Simulation summary

When V3W2Cr4 (P-3m1) is calculated with DFT (r2SCAN), the mean interband ε″ (800–2500 nm) is 44. When BaCuBS3 (C2/m) is calculated with DFT (r2SCAN), the NN B–S separation is 1.79 angstrom, the NN Cu–S separation is 2.15 angstrom and the NN Ba–S separation is 3.22 angstrom. We ran DFT (r2SCAN) on Sc$_{8}$GeAs$_{5}$ (I-4) and found that its μ$_{0M}$ is 0.20 T and its electron spin polarisation at ε$_{F}$ is 45 %. When C$_{11}$H$_{10}$N$_{4}$O$_{3}$S$_{2}$ (P-1) is calculated with r2SCAN+rVV10, the energy above hull (E$_{hull}$) is 300 meV per atom, the cohesive energy is 4.86 eV/atom and the ρ is 1.67 g cm⁻³. We ran r2SCAN+rVV10 on CuPt-ordered In$_{2}$SbAs (R3m) and found that its average QTAIM atomic volume of In is 25.6 Å3, its average QTAIM atomic volume of Sb is 39.8 Å3 and its average QTAIM atomic volume of As is 34.5 Å3. When LiBaUSe$_{3}$ (P2$_{1}$/m) is calculated with r2SCAN+rVV10, the magnitude of m$_{s}$(U) with SOC is 2.48 μ_B. We ran r2SCAN+rVV10 shifted to the HSE06 gap on C8H16Cl2CuHg2N8 (P-1) and found that its threshold energy for direct absorption of 1 per micrometer is 4.80 eV, its computed absorption onset relative to the band gap is 0.90 eV, its threshold energy for direct absorption of 10 per micrometer is 5.89 eV, its direct-transition absorption coefficient α(589 nm) is 0.00 per μm and its ideal solar cell efficiency η (thickness L = 0.5 μm, direct absorption) is 0.0 %. We ran DFT (r2SCAN) on Y2Ni3Al9 (Cmcm) and found that its reflectance at a wavelength of 450 nm is 56 %, its reflectance at a wavelength of 550 nm is 58 %, its reflectance at a wavelength of 633 nm is 57 % and its reflectance at a wavelength of 650 nm is 56 %.